Within PBE+D4, willemite-II Si3N4 [I-43d] (remark: doubtful: it includes the strain energy of another functional's geometry) is found to have an E − E(P31c) of 65.35 meV atom⁻¹.